DFT results

Crystal; Symmetry; Case; Method; Result
monoclinic vanadium selenide (V₃Se₄); C2/m; (201̄)-oriented surface; r2SCAN; adsorption energy E_ads of H at the r2SCAN level 0.84 eV
monoclinic holmium iridium germanide (Ho₃IrGe₃); C2/m; (201̄)-oriented surface; r2SCAN; "adsorption energy E_ads of H at the r2SCAN level -0.582 eV; r2SCAN-calculated adsorption energy E_ads for CO -1.67 eV; atomic hydrogen adsorption energy minus CO adsorption energy from the r²SCAN meta-GGA 1.09 eV"
orthorhombic Sr-Rh compound Sr₂Rh₃; Cmce; (010)-oriented surface; r2SCAN; "adsorption energy E_ads of H at the r2SCAN level -0.767 eV; r2SCAN-calculated adsorption energy E_ads for CO -3.13 eV; atomic hydrogen adsorption energy minus CO adsorption energy from the r²SCAN meta-GGA 2.36 eV"
Ti3CrAl2; Cmmm; (001) surface; r2SCAN; "adsorption energy E_ads of H at the r2SCAN level -0.89 eV; r2SCAN-calculated adsorption energy E_ads for OH -2.095 eV; atomic hydrogen adsorption energy minus OH adsorption energy from the r²SCAN meta-GGA 1.21 eV"
orthorhombic neodymium thorium silicide (Nd₂ThSi₄); Immm; (001)-oriented surface; r2SCAN; adsorption energy E_ads of H at the r2SCAN level -0.454 eV
trigonal Zr₉O₂N₄; P3̄c1; (112̄3)-oriented surface; r2SCAN; adsorption energy E_ads of H at the r2SCAN level -1.302 eV
FeB-type MnB; Pnma; (210)-oriented surface; r2SCAN; "adsorption energy E_ads of H at the r2SCAN level -0.55 eV; adsorption energy E_ads of N at the r2SCAN level -1.09 eV; E_ads(H) − E_ads(N) (r2SCAN) 0.538 eV"
orthorhombic La-Rh-Au compound La₄Rh₃Au; Pmm2; (001)-oriented surface; r2SCAN; "adsorption energy E_ads of H at the r2SCAN level -0.86 eV; r2SCAN-calculated adsorption energy E_ads for CO -2.159 eV; atomic hydrogen adsorption energy minus CO adsorption energy from the r²SCAN meta-GGA 1.30 eV"
Ti3N2; Immm; -; r2SCAN; adsorption energy E_ads of H at the r2SCAN level -0.82 eV
monoclinic barium ruthenium oxide (Ba₂Ru₃O₁₀); C2/m; (100)-oriented surface, slab: large; r2SCAN; adsorption energy E_ads of H at the r2SCAN level -1.706 eV
orthorhombic yttrium tantalum nitride (YTa₂N₄); Cmcm; (130)-oriented surface; r2SCAN; adsorption energy E_ads of H at the r2SCAN level 0.097 eV
orthorhombic hafnium arsenide (HfAs₂); Pnma; (210)-oriented surface; r2SCAN; adsorption energy E_ads of H at the r2SCAN level -0.23 eV
tetragonal sodium hafnium nitride (NaHf₄N₅); I4/m; (001)-oriented surface, slab: large; r2SCAN; adsorption energy E_ads of H at the r2SCAN level -0.27 eV
monoclinic Hf₅C₄O; C2/m; slab: large; r2SCAN; adsorption energy E_ads of H at the r2SCAN level -0.19 eV
antiperovskite AlTi₃N; -; (100)-oriented surface; r2SCAN; adsorption energy E_ads of H at the r2SCAN level -0.803 eV
tetragonal Ce-Mg-Ni compound Ce₂MgNi₂; P4/mbm; (001)-oriented surface; r2SCAN; adsorption energy E_ads of H at the r2SCAN level -0.67 eV
Heusler SnFeCo₂; -; (110)-oriented surface, slab: large; r2SCAN; "adsorption energy E_ads of H at the r2SCAN level -0.73 eV; adsorption energy E_ads of S at the r2SCAN level -2.235 eV; E_ads(H) − E_ads(S) (r2SCAN) 1.50 eV"
cubic titanium zinc nitride (Ti₃Zn₃N); Fd3̄m; (100)-oriented surface, slab: large; r2SCAN; adsorption energy E_ads of H at the r2SCAN level -1.111 eV
monoclinic cobalt iridium telluride (CoIr₂Te₆); C2/m; (001)-oriented surface, slab: large; r2SCAN; "adsorption energy E_ads of H at the r2SCAN level 0.29 eV; r2SCAN-calculated adsorption energy E_ads for CH₃ 0.78 eV; atomic hydrogen adsorption energy minus CH₃ adsorption energy from the r²SCAN meta-GGA -0.48 eV"
tetragonal neodymium cobalt germanide (NdCo₂Ge₂); I4/mmm; (001)-oriented surface; r2SCAN; "adsorption energy E_ads of H at the r2SCAN level -0.278 eV; r2SCAN-calculated adsorption energy E_ads for CO -1.47 eV; atomic hydrogen adsorption energy minus CO adsorption energy from the r²SCAN meta-GGA 1.19 eV"
rhombohedral CuGeAsTe; R3m; (112̄0)-oriented surface, slab: large; r2SCAN; adsorption energy E_ads of H at the r2SCAN level -0.43 eV
monoclinic Ba-Au-In compound Ba₂Au₂In; C2/c; (100)-oriented surface; r2SCAN; adsorption energy E_ads of H at the r2SCAN level -0.15 eV
tetragonal Rh-Pt compound RhPt₄; I4/m; (121)-oriented surface; r2SCAN; "adsorption energy E_ads of H at the r2SCAN level -0.563 eV; r2SCAN-calculated adsorption energy E_ads for CO -2.03 eV; atomic hydrogen adsorption energy minus CO adsorption energy from the r²SCAN meta-GGA 1.47 eV"
Ti3Al; P63/mmc; (0001) surface; r2SCAN; adsorption energy E_ads of H at the r2SCAN level -1.42 eV